We ran HSE06 on SnSi3O8 (Cmmm) (on the lattice of GeSi3O8) and found that its computed E_g (direct) is 6.698 eV. When unstrained ZnS (zincblende, F-43m) is measured, the band gap is 3.66 eV (300 K, direct). We ran WC on zinc-blende ZnS (F-43m) (+2% uniaxial strain along [001], other dimensions held) and found that its computed E_g (direct) is 1.882 eV. We ran HSE06 on hexagonal RbCdP (P6_3/mmc) (constrained to the KCdP lattice) and found that its computed E_g (direct) is 1.096 eV. When cubic CoAsS (cobalt arsenic sulfide) (P2_13) (constrained to the RhAsS lattice) is calculated with DD-r²SCANH, the computed E_g (direct) is 1.754 eV.